* one Si guest atom on free-standing monolayer 1H-WSe₂ with a top-and-bottom pair of V_Se (closest possible): rev-vdW-DF2 on r²SCAN+rVV10 geometries (remark: r2SCAN+rVV10 missed the one such barrier measured; bonds of the sheet break open; only between two bound sites, not for getting free; leaving the opening costs more; partly strain, at r2SCAN+rVV10's lattice constant) barrier to pass through the sheet from where it lands 1.75 eV